First-principles data

Within r2SCAN+rVV10, KSbP₂Se₆ (P2₁, monoclinic) is found to have an electrons per atom (filled shells, Se 4p) of 4.5 and a band centre from the valence band top (filled shells, Se 4p) of -2.03 eV.